Calculated properties

| compound | symmetry | method | result |
|---|---|---|---|
| chalcopyrite LiInTe2 | I-42d | DFT (LDA) | cell volume per atom 31 Å³ per atom |
| Ta2TiCN2 | P-6m2 | DFT-PBEsol | heat of formation -1.1 eV/atom |